Calculations on the Ag2 Se4 Si1 Zn1 (011) surface [Pc] with r²SCAN+rVV10 yield an E_surf of 0.36 J m-2.
Calculations on the Au2 O8 Sr5 (101) surface [I4/mmm] with DFT (r2SCAN) yield an E_surf of 0.83 J m-2.
Calculations on the (131) surface of Fe2Pt3Al [Cmmm] with DFT (r2SCAN) yield an E_surf of 1.58 J m-2.
With DFT (r2SCAN), we obtain for the L10 TiGa (100) surface an E_surf of 1.91 J m-2.
Calculations on the Dy1 Mn2 Si2 (001) surface [I4/mmm] with DFT (r2SCAN) yield an E_surf of 1.94 J m-2.
Calculations on the B1 Ta4 Zn1 (210) surface [P4/mcc] with DFT (r2SCAN) yield an E_surf of 2.93 J m-2.
With DFT (r2SCAN), we obtain for the La1 Pb1 Zn1 (10-14) surface [P63/mmc] an E_surf of 0.86 J m-2.
With DFT (r2SCAN), we obtain for the Ag4 Cd3 Sn1 (001) surface [Pmma] an E_surf of 0.57 J m-2.
With r²SCAN+rVV10, we obtain for the Mg1 Te4 Zn3 (100) surface [P-43m] an E_surf of 0.51 J m-2.
Calculations on the zinc-blende GeSi (211) surface with r²SCAN+rVV10 (remark: may be polar) yield an E_surf of 1.55 J m-2.
Calculations on the Ge4 Zr5 (010) surface [Pnma] with DFT (r2SCAN) yield an E_surf of 1.51 J m-2.
Calculations on the C1 Sc2 Tl1 (0001) surface [P63/mmc] with DFT (r2SCAN) yield an E_surf of 1.33 J m-2.